Relaxed structures from a DFT study of acetic acid adsorbed on GaN(0001), with three Cl for every four top Ga atoms

They can include metastable forms and reference structures, such as a clean host or a free molecule. Learned potentials proposed many of the starting structures, and made any amorphous part.

A slab (C2Cl9Ga48H13N48O2), relaxed in r2SCAN+rVV10 with the first 57 atoms held:
122
Lattice="11.0056 0 0 -5.5028 9.5311 0 0 0 33" pbc="T T F"
H 1.829 0.009 5
H -0.906 1.589 5
H 1.829 3.167 5
H 7.332 3.187 5
H 4.597 4.766 5
H 7.332 6.345 5
H 1.829 6.364 5
H -0.906 7.943 5
H 1.829 9.522 5
N 7.339 0.003 6.02
N 4.586 1.589 5.954
N 10.085 1.589 6.02
N 1.836 3.18 6.02
N 7.339 3.174 6.02
N -0.917 4.766 5.954
N 4.582 4.766 6.02
N -3.667 6.357 6.02
N 1.836 6.351 6.02
N -0.921 7.943 6.02
N 4.586 7.943 5.954
N -3.667 9.528 6.02
Ga 3.708 0.068 6.603
Ga 0.917 1.589 6.639
Ga 6.341 1.589 6.603
Ga 3.708 3.109 6.603
Ga -1.795 3.245 6.603
Ga 0.838 4.766 6.603
Ga 6.42 4.766 6.639
Ga -1.795 6.286 6.603
Ga 3.708 6.422 6.603
Ga 0.917 7.943 6.639
Ga 6.341 7.943 6.603
Ga 3.708 9.463 6.603
N 3.668 0 8.56
N 9.171 0 8.56
N 0.917 1.589 8.56
N 6.42 1.589 8.56
N -1.834 3.177 8.56
N 3.668 3.177 8.56
N 0.917 4.766 8.56
N 6.42 4.766 8.56
N -1.834 6.354 8.56
N 3.668 6.354 8.56
N -4.586 7.943 8.56
N 0.917 7.943 8.56
Ga 1.834 0 9.198
Ga 7.337 0 9.198
Ga -0.917 1.589 9.198
Ga 4.586 1.589 9.198
Ga 1.834 3.177 9.198
Ga 7.337 3.177 9.198
Ga -0.917 4.766 9.198
Ga 4.586 4.766 9.198
Ga -3.668 6.354 9.198
Ga 1.834 6.354 9.198
Ga -0.917 7.943 9.198
Ga 4.586 7.943 9.198
N 1.815 0.004 11.131
N 7.343 0.001 11.129
N 4.584 1.596 11.13
N 7.349 3.197 11.135
N 4.589 4.757 11.149
N 1.845 6.341 11.13
N -3.668 6.357 11.149
N -0.918 7.938 11.128
N 10.083 1.588 11.157
N 1.834 3.171 11.15
N -0.916 4.77 11.156
N 4.582 7.944 11.153
Ga 3.652 0.004 11.726
Ga 6.428 1.606 11.732
Ga 0.928 7.93 11.731
Ga 0.912 1.589 11.816
Ga -1.83 3.182 11.812
Ga 3.665 3.175 11.811
Ga 0.923 4.763 11.802
Ga 6.419 4.771 11.814
Ga 3.677 6.347 11.808
Ga -1.838 6.358 11.797
Ga 6.415 7.944 11.81
Ga 3.667 9.526 11.811
N 3.646 0 13.65
N 6.434 1.619 13.656
N 0.929 4.764 13.746
N 6.427 4.776 13.748
N 3.676 6.332 13.743
N 0.933 7.925 13.652
N 6.413 7.949 13.748
N 0.901 1.581 13.755
N 3.674 3.136 13.782
N -1.825 3.199 13.775
N -1.813 6.39 13.775
N 3.625 9.527 13.786
Ga -0.881 8.004 14.246
Ga 7.268 0.005 14.282
Ga 4.615 1.535 14.271
Ga 10.079 1.588 14.422
Ga 1.827 3.162 14.446
Ga 7.331 3.195 14.402
Ga -0.894 4.784 14.364
Ga 1.852 6.35 14.388
Ga 7.327 6.369 14.432
Ga 4.578 7.922 14.444
Ga -3.677 9.528 14.405
Ga 4.594 4.754 14.451
Cl 5.536 0.035 16.072
O -0.851 5.065 16.224
Cl 2.308 0.046 16.506
Cl 7.225 2.836 16.522
Cl 1.655 6.757 16.495
Cl 10.057 1.424 16.585
Cl 1.676 3.287 16.58
Cl 4.543 4.583 16.575
Cl -3.549 6.28 16.571
Cl 4.648 7.89 16.573
H -1.148 3.142 17.5
C -0.984 5.029 17.466
H -0.978 7.145 17.738
O -1.162 3.932 18.113
C -0.905 6.236 18.323
H 0.055 6.21 18.846
H -1.696 6.19 19.07

A slab (C2Cl9Ga48H13N48O2), relaxed in r2SCAN+rVV10 with the first 57 atoms held:
122
Lattice="11.0056 0 0 -5.5028 9.5311 0 0 0 33" pbc="T T F"
H 1.829 0.009 5
H -0.906 1.589 5
H 1.829 3.167 5
H 7.332 3.187 5
H 4.597 4.766 5
H 7.332 6.345 5
H 1.829 6.364 5
H -0.906 7.943 5
H 1.829 9.522 5
N 7.339 0.003 6.02
N 4.586 1.589 5.954
N 10.085 1.589 6.02
N 1.836 3.18 6.02
N 7.339 3.174 6.02
N -0.917 4.766 5.954
N 4.582 4.766 6.02
N -3.667 6.357 6.02
N 1.836 6.351 6.02
N -0.921 7.943 6.02
N 4.586 7.943 5.954
N -3.667 9.528 6.02
Ga 3.708 0.068 6.603
Ga 0.917 1.589 6.639
Ga 6.341 1.589 6.603
Ga 3.708 3.109 6.603
Ga -1.795 3.245 6.603
Ga 0.838 4.766 6.603
Ga 6.42 4.766 6.639
Ga -1.795 6.286 6.603
Ga 3.708 6.422 6.603
Ga 0.917 7.943 6.639
Ga 6.341 7.943 6.603
Ga 3.708 9.463 6.603
N 3.668 0 8.56
N 9.171 0 8.56
N 0.917 1.589 8.56
N 6.42 1.589 8.56
N -1.834 3.177 8.56
N 3.668 3.177 8.56
N 0.917 4.766 8.56
N 6.42 4.766 8.56
N -1.834 6.354 8.56
N 3.668 6.354 8.56
N -4.586 7.943 8.56
N 0.917 7.943 8.56
Ga 1.834 0 9.198
Ga 7.337 0 9.198
Ga -0.917 1.589 9.198
Ga 4.586 1.589 9.198
Ga 1.834 3.177 9.198
Ga 7.337 3.177 9.198
Ga -0.917 4.766 9.198
Ga 4.586 4.766 9.198
Ga -3.668 6.354 9.198
Ga 1.834 6.354 9.198
Ga -0.917 7.943 9.198
Ga 4.586 7.943 9.198
N 1.843 0.001 11.144
N 7.311 0.017 11.128
N 4.576 1.579 11.145
N 10.085 1.58 11.145
N 1.829 3.185 11.146
N 7.364 3.199 11.148
N 4.591 4.732 11.149
N -0.903 4.761 11.144
N 1.863 6.368 11.129
N 7.304 6.366 11.148
N -0.919 7.912 11.128
N 4.582 7.956 11.143
Ga 9.137 0 11.781
Ga 0.917 1.588 11.779
Ga 6.412 1.626 11.774
Ga -1.803 3.178 11.82
Ga 3.655 3.151 11.82
Ga 0.935 4.796 11.781
Ga 6.42 4.765 11.816
Ga -1.862 6.328 11.77
Ga 3.706 6.345 11.776
Ga 0.917 7.943 11.753
Ga 6.402 7.969 11.819
Ga -1.818 9.501 11.779
N 9.062 0.011 13.723
N 0.918 1.589 13.705
N 6.395 1.675 13.703
N 0.983 4.854 13.726
N -1.895 6.289 13.697
N 3.759 6.336 13.706
N 0.915 7.943 13.68
N -1.793 9.431 13.725
N 3.631 3.106 13.795
N -1.75 3.179 13.793
N 6.421 4.764 13.769
N 6.375 8.013 13.789
Ga 7.224 0.039 14.334
Ga 1.927 6.434 14.343
Ga -0.896 7.824 14.333
Ga 1.867 0.042 14.394
Ga 4.572 1.496 14.441
Ga 10.11 1.532 14.397
Ga 1.777 3.186 14.391
Ga 7.386 3.204 14.408
Ga 4.588 4.715 14.398
Ga -0.833 4.798 14.44
Ga 7.291 6.382 14.397
Ga 4.516 8.006 14.461
Cl 5.992 0.346 16.255
Cl 10.446 0.3 16.286
Cl 2.755 0.943 16.299
Cl 0.56 3.492 16.301
Cl -0.552 6.595 16.253
Cl 2.794 7.324 16.259
Cl 7.821 3.244 16.537
Cl 4.39 4.295 16.538
Cl 7.056 6.755 16.524
H 5.324 5.591 18.406
O 4.761 7.801 18.719
O 5.534 5.785 19.336
C 5.235 7.077 19.562
C 5.576 7.483 20.963
H 6.656 7.41 21.105
H 5.248 8.501 21.141
H 5.112 6.8 21.674

A slab (Cl9Ga48H9N48), relaxed in r2SCAN+rVV10 with the first 57 atoms held:
114
Lattice="11.0056 0 0 -5.5028 9.5311 0 0 0 29" pbc="T T F"
H 1.829 0.009 5
H -0.906 1.589 5
H 1.829 3.167 5
H 7.332 3.187 5
H 4.597 4.766 5
H 7.332 6.345 5
H 1.829 6.364 5
H -0.906 7.943 5
H 1.829 9.522 5
N 7.339 0.003 6.02
N 4.586 1.589 5.954
N 10.085 1.589 6.02
N 1.836 3.18 6.02
N 7.339 3.174 6.02
N -0.917 4.766 5.954
N 4.582 4.766 6.02
N -3.667 6.357 6.02
N 1.836 6.351 6.02
N -0.921 7.943 6.02
N 4.586 7.943 5.954
N -3.667 9.528 6.02
Ga 3.708 0.068 6.603
Ga 0.917 1.589 6.639
Ga 6.341 1.589 6.603
Ga 3.708 3.109 6.603
Ga -1.795 3.245 6.603
Ga 0.838 4.766 6.603
Ga 6.42 4.766 6.639
Ga -1.795 6.286 6.603
Ga 3.708 6.422 6.603
Ga 0.917 7.943 6.639
Ga 6.341 7.943 6.603
Ga 3.708 9.463 6.603
N 3.668 0 8.56
N 9.171 0 8.56
N 0.917 1.589 8.56
N 6.42 1.589 8.56
N -1.834 3.177 8.56
N 3.668 3.177 8.56
N 0.917 4.766 8.56
N 6.42 4.766 8.56
N -1.834 6.354 8.56
N 3.668 6.354 8.56
N -4.586 7.943 8.56
N 0.917 7.943 8.56
Ga 1.834 0 9.198
Ga 7.337 0 9.198
Ga -0.917 1.589 9.198
Ga 4.586 1.589 9.198
Ga 1.834 3.177 9.198
Ga 7.337 3.177 9.198
Ga -0.917 4.766 9.198
Ga 4.586 4.766 9.198
Ga -3.668 6.354 9.198
Ga 1.834 6.354 9.198
Ga -0.917 7.943 9.198
Ga 4.586 7.943 9.198
N 1.802 0.017 11.147
N 7.365 0.01 11.129
N -0.919 1.602 11.142
N 4.581 1.558 11.131
N 1.844 3.175 11.145
N 7.311 3.199 11.129
N -0.923 4.757 11.146
N 4.578 4.756 11.142
N -3.642 6.372 11.147
N 1.828 6.366 11.145
N -0.902 7.94 11.142
N 4.589 7.909 11.149
Ga 6.42 1.589 11.748
Ga 0.901 1.615 11.823
Ga 3.685 3.147 11.78
Ga 9.137 3.178 11.78
Ga 0.917 4.766 11.774
Ga 6.411 4.804 11.78
Ga 3.654 6.328 11.818
Ga -1.804 6.355 11.818
Ga -4.586 7.943 11.812
Ga 0.934 7.973 11.786
Ga -1.863 9.505 11.774
Ga 3.706 9.52 11.773
N 6.42 1.59 13.679
N 3.711 3.079 13.726
N 9.063 3.189 13.726
N 0.917 4.767 13.703
N 6.393 4.854 13.707
N 0.981 8.031 13.729
N -1.898 9.464 13.703
N 3.756 9.512 13.702
N 0.872 1.66 13.791
N 3.628 6.281 13.788
N -1.752 6.358 13.788
N -4.586 7.944 13.764
Ga 7.429 0.08 14.335
Ga 4.606 1.47 14.333
Ga 7.223 3.219 14.336
Ga 1.785 0.026 14.408
Ga 10.019 1.646 14.444
Ga 1.869 3.222 14.392
Ga -0.898 4.714 14.389
Ga 4.569 4.679 14.446
Ga -3.622 6.386 14.407
Ga 1.779 6.363 14.392
Ga 4.587 7.888 14.404
Ga -0.835 7.973 14.446
Cl 4.953 0.258 16.257
Cl 8.311 0.989 16.257
Cl -0.555 3.497 16.295
Cl 5.998 3.529 16.259
Cl 2.755 4.133 16.295
Cl 0.546 6.678 16.296
Cl 1.528 0.4 16.532
Cl -3.171 6.43 16.532
Cl 4.394 7.481 16.529
